DFT results

Eu₂RaF₈ in C2/m, monoclinic by r2SCAN shifted to the HSE06 gap -> direct absorption onset at α = 1 μm⁻¹ 5.25 eV, calculated excess of the optical onset over the energy gap 0.01 eV, direct absorption onset at α = 10 μm⁻¹ 6.64 eV, linear absorption coefficient (direct transitions, 589 nm) 0.00 per μm, maximum theoretical PV efficiency for a 0.5-micrometer-thick absorber (direct absorption only) 0.0 %